First-principles data

Calculations on Ti₁ on H-passivated diamond(111) (one H per top C atom) with rev-vdW-DF2 (remark: the same calculation in r2SCAN+rVV10 missed its lab check on metal adatoms) yield an atomic adsorption energy with respect to the isolated atom (negative means binding) of -0.287 eV.